At the r2SCAN+rVV10 level, a neutral vacancy on the Zr sublattice (V_Zr) (site 1 of 2) in Zr₆Pb₂O (P4/mnc) (36-atom cell, from the pure elements) shows a formation energy E_f of 1.54 eV.
At the GAM level, the (110) TiTaMoAl surface (P4mm) (11.5 Å film) shows a N(E) within ~0.2 eV of EF of 0.787 states/eV per atom.
According to PET-OMAD-S (machine-learned potential), Nb2W3Mo6 (C2/m) has a lowest q = 0 optical phonon frequency ν_opt (minus sign if imaginary) of 61.27 cm^-1.
According to r2SCAN+rVV10, a neutral Ga vacancy (9-fold site) in Lu5Ga3O (Fmmm) (36-atom cell) has a N(E) within ~0.4 eV of EF of 0.494 states/eV per atom.
According to rMS-RPBEl, a neutral native Ca interstitial (Caᵢ) in CaPt₆B₂ (P-31m) (27-atom cell) has a N(E) within ~0.4 eV of EF of 0.300 states/eV per atom.
At the r2SCAN+D3(BJ) level, a neutral N vacancy (site 4 of 6) in Ga2AlN3 (Pm) (48-atom cell) shows a M_tot per cell of 1 μ_B and a largest on-site spin moment of 0.099 μ_B.
At the r2SCAN meta-GGA level, a neutral vacancy on the Mg sublattice (V_Mg) (site 2 of 2) in Mg₂IrInO₆ (R3) (40-atom cell) (remark: not the ground state) shows a largest on-site spin moment of 1.253 μ_B.
At the rev-vdW-DF2 level, the (001) surface of BaMgAg (Pnma) (17.9 Å film) shows a calculated energy band gap of 0.00 eV.
At the r2SCAN meta-GGA level, CoAu₂Ga₂ (P3m1) shows a cell length a of 4.359 Å, a lattice parameter c of 5.142 Å, a density ρ of 11.62 g/cm^3, an average nearest-neighbor distance ⟨dNN⟩ of 2.508 Å and a mean separation ⟨d⟩ between cobalt and its 8 closest neighbors of 2.596 Å.
According to optPBE-vdW, substitutional Ta on the Nb site (Ta_Nb) in NbRu₂Ni (P4/mmm) (1 in 8) has a N(E) within ~0.4 eV of EF of 0.851 states/eV per atom.
According to r2SCAN meta-GGA, substitutional Mo on the Nb site (Mo_Nb) in A15 triniobium aluminide (Pm-3n) (1 in 24) has a cell length a of 5.170 Å, a mean distance between the dopant and its 14 nearest neighbours of 2.980 Å and a ΔV/V (per-atom volumes) of -0.541 %.
At the AM05 level, the (100) Ca₃Pt₂Au surface (Cmmm) (9.8 Å film) shows a workfunction of 2.29 eV.
According to r2SCAN meta-GGA, the (100) Mg₆AuZn surface (I4/mmm) (11.4 Å film) has a N(E) within ~0.2 eV of EF of 0.389 states/eV per atom.
At the SOGGA level, the (10-10) surface of SrPtIn (P-62m) (19.7 Å film) (remark: doubtful: it includes the strain energy of another functional's geometry) shows a surface energy per unit area of 0.90 J m-2.
According to WC, the (010) surface of Ti5Ge (Cmmm) (19.1 Å film) has a N(E) within ~0.2 eV of EF of 1.481 states/eV per atom.
According to DFT (PBEsol), V₆CrGa (Pm-3) has a heat of formation of -0.14 eV atom⁻¹.
According to HSE06 hybrid DFT, LiCuAg2ZrSe4 (P-42m) has a calculated energy band gap of 2.26 eV.
At the rVV10 level, substitutional Ti on the Bi site (Ti_Bi) in rhombohedral dibismuth triselenide (1 in 14) (remark: doubtful) shows a M_tot per cell of 0.500 μ_B and a largest on-site spin moment of 0.439 μ_B.
As measured, undoped Ta2O5 (phase not stated) has a band gap of 3.85 eV (crystalline). According to DD-RSH-CAM, substitutional Sn on the Ta site (Sn_Ta) in Ta₂O₅ (ditantalum pentoxide) (Pmmn) (12.5% Sn) has a calculated widest gap in the density of states around EF of 3.235 eV, a calculated E_LUMO − E_HOMO of 0.000 eV and a largest on-site spin moment of 0.094 μ_B.
According to r2SCAN meta-GGA, a neutral vacancy on the Cs sublattice (V_Cs) in Cs₂CaSe₂ (C2/c) (30-atom cell) (remark: doubtful) has a M_tot per cell of 0.112 μ_B and a largest on-site spin moment of 0.051 μ_B.
At the r2SCAN meta-GGA level, the (100) surface of YIrZn (Cmcm) (8.3 Å film) shows a N(E) within ~0.2 eV of EF of 0.390 states/eV per atom.
At the DFT-LDA level, the (0001) In₂Te surface (P-3m1) (11.0 Å film) shows a surface energy per unit area of 0.52 J m-2.
According to PET-OMAD-S (machine-learned potential), the (001) LiCaAs surface (Pnma) (15.7 Å film) has a surface energy per unit area of 0.81 J m-2.
At the HSE06 hybrid DFT level, LaAuPH (P3m1) shows a calculated energy band gap of 0.61 eV.